[r2SCAN-L] Ti₂₃SbAl₈C₁₆ (P3m1): N(E) within ~0.4 eV of EF = 0.339 states/eV per atom
[HSE06] GeBi2Te4 (R-3m), Re substituting for Bi, 1 in 8 (remark: doubtful: it includes the strain energy of another functional's geometry): substitution energy E_sub = 2.18 eV
[PBEsol] Zn₂Ag₇Ca₃ (R3̄m) (remark: without LO-TO splitting): highest phonon wavenumber at q = 0 (without LO–TO splitting) = 224 cm⁻¹
[r2SCAN] PbCs₂BrI₃ (Immm), (001)-oriented surface, 9.5 Å film: calculated minimum vertical band gap = 2.205 eV